Calculated properties

Compound, System, Functional, Remark, Result
N on O's site near the interface of amorphous HfO2 on amorphous InGaZn4O7, "1.7 Å into the amorphous HfO2 from interface 2, at a site bonded to 3 Hf", HSE06, one site in one model, "net spin moment (charge state +1) 0.00 μB; length of the N atom's shortest bond, to O (charge state +1) 1.472 Å; intrinsic atomic orbital (IAO) charge of the N atom (charge state +1) -0.62 e"
S-decorated O vacancy near the interface of amorphous HfO2 on amorphous SiO2, "0.3 Å deep in a-HfO2, measured from interface 1", HSE06, one site in one model, "net spin moment (charge state -2) 0.00 μB; length of the S atom's shortest bond, to Si (charge state -2) 2.046 Å; intrinsic atomic orbital (IAO) charge of the S atom (charge state -2) -0.53 e"
S-decorated O vacancy near the interface of amorphous La2O3 on amorphous SiO2, "1.8 Å deep in a-La2O3, measured from interface 1", HSE06, one site in one model; the defect moves or rebonds away from this site; its depth differs with its charge, "net spin moment (charge state +4) 0.00 μB; length of the S atom's shortest bond, to O (charge state +4) 1.590 Å; intrinsic atomic orbital (IAO) charge of the S atom (charge state +4) 0.80 e"
Si on Hf's site with added H near the interface of amorphous HfO2 on amorphous InGaZnO4, 2.6 Å into the amorphous HfO2 from interface 1, HSE06, one site in one model; its depth differs with its charge, net spin moment (charge state +1) 0.00 μB